Task: estimate the PBEsol result for Au5AgP [P4/mmm, tetragonal].
Answer: calculated energy gap 0.00 eV